{"compound": "TiSn₃NbS₁₀", "space_group": "P3m1", "system": "neutral sulfur-on-tin antisite (site 1 of 3), 45-atom host supercell", "method": "r²SCAN+D3(BJ)", "average outward movement of the atoms coordinating the defect site [Å]": -0.104, "greatest distance moved by any host atom [Å]": 0.107}
{"compound": "Sn₃Ge₃Si₈", "space_group": "P1", "system": "neutral germanium-on-silicon antisite (site 2 of 8), 42-atom host supercell", "method": "DFT-PBEsol", "average outward movement of the atoms coordinating the defect site [Å]": 0.038, "greatest distance moved by any host atom [Å]": 0.039}
{"compound": "CaAl2Se4", "space_group": "Cccm", "system": "neutral Al-on-Se antisite (site 2 of 2), 28-atom cell", "method": "DFT (r2SCAN)", "average outward movement of the atoms coordinating the defect site [Å]": -0.175, "greatest distance moved by any host atom [Å]": 1.018}
{"compound": "CaCu₂Al", "space_group": "P6₃/mmc", "system": "neutral copper-on-aluminum antisite, 32-atom host supercell", "method": "DFT (r2SCAN)", "average outward movement of the atoms coordinating the defect site [Å]": -0.014, "greatest distance moved by any host atom [Å]": 0.030}
{"compound": "MnAu14Ge", "space_group": "Amm2", "system": "neutral Mn-on-Au antisite (site 6 of 7), 32-atom cell", "method": "DFT (r2SCAN)", "average outward movement of the atoms coordinating the defect site [Å]": -0.036, "greatest distance moved by any host atom [Å]": 0.071}
{"compound": "Pd₁₂AuIn₃", "space_group": "P4/mmm", "system": "neutral palladium vacancy defect (site 3 of 5), 32-atom host supercell", "method": "DFT (r2SCAN)", "average outward movement of the atoms coordinating the defect site [Å]": -0.036, "greatest distance moved by any host atom [Å]": 0.064}
{"compound": "Ca₂RuPt₃Si₄", "space_group": "P4̄m2", "system": "neutral calcium-on-silicon antisite (site 2 of 3), 40-atom host supercell", "method": "DFT (r2SCAN)", "average outward movement of the atoms coordinating the defect site [Å]": 0.258, "greatest distance moved by any host atom [Å]": 0.265}
{"compound": "YCoGe", "space_group": "P4/nmm", "system": "neutral Y vacancy, 24-atom cell", "method": "DFT (r2SCAN)", "average outward movement of the atoms coordinating the defect site [Å]": -0.013, "greatest distance moved by any host atom [Å]": 0.118}
{"compound": "Fe2Ni7", "space_group": "P-62m", "system": "neutral Fe vacancy, 27-atom cell", "method": "DFT-PBEsol", "average outward movement of the atoms coordinating the defect site [Å]": -0.117, "greatest distance moved by any host atom [Å]": 0.583}
{"compound": "Na₂MnSnO₄", "space_group": "P2/m", "system": "neutral manganese vacancy defect, 32-atom host supercell", "method": "DFT-PBEsol", "average outward movement of the atoms coordinating the defect site [Å]": 0.180, "greatest distance moved by any host atom [Å]": 0.309}
{"compound": "Sc4InGaN6", "space_group": "Pmm2", "system": "neutral N vacancy (site 5 of 6), 24-atom cell", "method": "DFT (r2SCAN)", "average outward movement of the atoms coordinating the defect site [Å]": 0.054, "greatest distance moved by any host atom [Å]": 0.069}
{"compound": "Ti2BN", "space_group": "Cmcm", "system": "neutral N vacancy, 32-atom cell", "method": "DFT (r2SCAN)", "average outward movement of the atoms coordinating the defect site [Å]": 0.058, "greatest distance moved by any host atom [Å]": 0.144}
{"compound": "Nb₆SnS₈", "space_group": "P3̄", "system": "neutral sulfur vacancy defect (6-fold site), 30-atom host supercell", "method": "DFT-PBEsol", "average outward movement of the atoms coordinating the defect site [Å]": 0.018, "greatest distance moved by any host atom [Å]": 0.779}
{"compound": "YSc₄", "space_group": "I4/mmm", "system": "neutral yttrium vacancy defect, 25-atom host supercell", "method": "DFT (r2SCAN)", "average outward movement of the atoms coordinating the defect site [Å]": -0.014, "greatest distance moved by any host atom [Å]": 0.293}
{"compound": "V₃Mo₅N₈", "space_group": "P2/m", "system": "neutral vanadium vacancy defect (site 1 of 2), 32-atom host supercell", "method": "DFT (r2SCAN)", "average outward movement of the atoms coordinating the defect site [Å]": 0.050, "greatest distance moved by any host atom [Å]": 0.065}
{"compound": "Mg₃AuAg₂", "space_group": "P3̄m1", "system": "neutral silver-on-gold antisite, 36-atom host supercell", "method": "DFT (r2SCAN)", "average outward movement of the atoms coordinating the defect site [Å]": 0.038, "greatest distance moved by any host atom [Å]": 0.046}
{"compound": "Y4SiSeS2", "space_group": "P2/m", "system": "neutral S vacancy (site 1 of 2), 32-atom cell", "method": "DFT (r2SCAN)", "average outward movement of the atoms coordinating the defect site [Å]": 0.022, "greatest distance moved by any host atom [Å]": 0.042}
{"compound": "Pt2S2SeTe", "space_group": "P2/m", "system": "neutral Pt vacancy (next to 4 S and 2 Se), 24-atom cell", "method": "r²SCAN+rVV10", "average outward movement of the atoms coordinating the defect site [Å]": 0.154, "greatest distance moved by any host atom [Å]": 0.266}
{"compound": "Ta6Mo5Co", "space_group": "Immm", "system": "neutral Mo vacancy (site 3 of 3), 24-atom cell", "method": "DFT (r2SCAN)", "average outward movement of the atoms coordinating the defect site [Å]": -0.029, "greatest distance moved by any host atom [Å]": 0.064}
{"compound": "MnFe2Al", "space_group": "F-43m", "system": "neutral Fe vacancy (next to 4 Fe and 4 Mn), 32-atom cell", "method": "DFT (r2SCAN)", "average outward movement of the atoms coordinating the defect site [Å]": -0.167, "greatest distance moved by any host atom [Å]": 0.201}
{"compound": "CoF2", "space_group": "Pa-3", "system": "neutral Co vacancy, 24-atom cell", "method": "DFT (r2SCAN)", "remark": "not the ground state", "average outward movement of the atoms coordinating the defect site [Å]": 0.227, "greatest distance moved by any host atom [Å]": 0.248}
{"compound": "ScInAl₆N₈", "space_group": "C2/m", "system": "neutral indium-on-aluminum antisite (site 2 of 3), 32-atom host supercell", "method": "DFT (r2SCAN)", "average outward movement of the atoms coordinating the defect site [Å]": 0.109, "greatest distance moved by any host atom [Å]": 0.112}
{"compound": "YRhAl₅", "space_group": "P4/mmm", "system": "neutral aluminum vacancy defect (12-fold site), 56-atom host supercell", "method": "DFT (r2SCAN)", "average outward movement of the atoms coordinating the defect site [Å]": 0.006, "greatest distance moved by any host atom [Å]": 0.039}
{"compound": "SrCo₂N₂", "space_group": "I4/mcm", "system": "neutral cobalt vacancy defect, 30-atom host supercell", "method": "DFT (r2SCAN)", "average outward movement of the atoms coordinating the defect site [Å]": 0.208, "greatest distance moved by any host atom [Å]": 0.272}